Calculated properties

At the GGA-PBEsol level, LaAgSi in I41md (on the lattice of LaZnSi) shows a wavenumber of the lowest-lying optical phonon at the Brillouin zone centre (negative if imaginary) of 83.61 1/cm.
According to SCAN, LiKSO₄ in I4̄ has a calculated smallest direct gap of 6.074 eV.
According to HSE, ordered MoS₀.₇₅Se₀.₂₅Te in P3m1 (biaxial ε_∥ = -0.8%, (0001) plane) has a calculated bandgap of 0.0 eV.
According to HSE, Ba₂Au in P3̄m1 (under +3% shear between [112̄0] and [0001]) has a wavenumber of the lowest-lying optical phonon at the Brillouin zone centre (negative if imaginary) of 56.19 1/cm.
At the DFT-LDA level, ordered Rb₀.₅K₀.₅Sr₀.₂₅Ca₀.₇₅Sb in Fmm2 (remark: doubtful) shows a hole effective mass (harmonic mean over directions) of 2.470 m0.
According to GGA-PBEsol, In₄N₃As in P3m1 (under uniaxial strain of -1.2% in the [0001] direction) (remark: doubtful: the k-mesh, or the interpolation on it, may be too coarse; without LO-TO splitting) has a highest optical phonon frequency at Γ of 535 1/cm.
According to r2SCAN+D3(BJ), Sb4Se4BrCl3 in P3m1 has a lattice parameter along the a axis of 7.982 Å, a unit cell dimension c of 6.228 Å, a density of 4.780 g/cm3, a mean NN distance of 2.797 Å, a shortest Sb nearest-neighbour distance of 2.735 Å and a longest Sb bond length in the first coordination shell of 3.018 Å.
According to GGA-PBEsol, Mg3HgS4 in P-43m has a wavenumber of the lowest-lying optical phonon at the Brillouin zone centre (negative if imaginary) of 53.88 1/cm, an average high-frequency dielectric constant of 5.132, a n_∞ (orientational average) of 2.265 and a birefringence n_∥ − n_⊥ relative to the optic axis of 0.000.